First-principles data

When the gas-phase reaction AlCl(OiPr)2 → Al(OiPr)2 + Cl is calculated with PBE0-D3(BJ), the Al-Cl bond length to the leaving ligand in the reactant is 2.088 Å, the total Wiberg-Mayer bond order to the dissociating ligand is 0.94, the relaxed force constant of the breaking bond is 260 N/m, the q_Bader(LG), reactant (LG = leaving group) is -0.82 e and the non-ZPE-corrected dissociation energy to fragments in their unrelaxed geometries is 496 kJ/mol.

We ran PBE0-D3(BJ) on the gas-phase reaction AlCl(NH2)2 → Al(NH2)2 + Cl and found that its Al-Cl bond length to the leaving ligand in the reactant is 2.097 Å, its total Wiberg-Mayer bond order to the dissociating ligand is 0.92, its relaxed force constant of the breaking bond is 254 N/m, its q_Bader(LG), reactant (LG = leaving group) is -0.83 e and its non-ZPE-corrected dissociation energy to fragments in their unrelaxed geometries is 507 kJ/mol.